cubic dilithium oxide [No. 225], (111)-oriented surface, slab thickness = 7.9 Å / PBE+D3(BJ) / electron affinity: 0.98 eV